At the PBEsol level, InCo<sub>3</sub>Y<sub>3</sub> (Cmcm, orthorhombic) shows a formation enthalpy of -0.28 eV atom⁻¹.
At the r²SCAN level, Ga<sub>5</sub>InFe<sub>2</sub>Ti<sub>8</sub> (I4/mmm, tetragonal) shows a formation enthalpy of -0.36 eV atom⁻¹.
According to PET-OMat-S (machine-learned potential), CdBe<sub>4</sub>Se<sub>2</sub>Te<sub>3</sub> (R3m, rhombohedral) has a formation enthalpy of -0.48 eV atom⁻¹.
At the PBEsol level, Sc2ZrNiCu2Ga3 (Imm2) shows a formation enthalpy of -0.58 eV atom⁻¹.
At the r2SCAN+D3(BJ) level, C14H10N2 (P21/c) shows a formation enthalpy of -0.04 eV atom⁻¹.
At the r²SCAN level, Mn2IrNi3Ga2 (P-4m2) shows a formation enthalpy of -0.44 eV atom⁻¹.
At the rVV10 level, PtFe<sub>7</sub> (Pmmm, orthorhombic) shows a formation enthalpy of 0.00 eV atom⁻¹.
According to PET-OMat-S (machine-learned potential), PdNi7Si8 (Cm) has a formation enthalpy of -0.47 eV atom⁻¹.
According to LDA, Li2CaY3S6 (C2/m) (remark: doubtful: it includes the strain energy of another functional's geometry) has a formation enthalpy of -2.10 eV atom⁻¹.
At the LDA level, MoCu<sub>2</sub>Se<sub>4</sub> (I-42m, tetragonal) shows a formation enthalpy of -0.30 eV atom⁻¹.
At the MACE-MPA-0 (machine-learned potential) level, IrSrO<sub>3</sub> (Imma, orthorhombic) shows a formation enthalpy of -1.73 eV atom⁻¹.
At the MACE-MPA-0 (machine-learned potential) level, BiSbSe<sub>3</sub> (P-1, triclinic) shows a formation enthalpy of -0.33 eV atom⁻¹.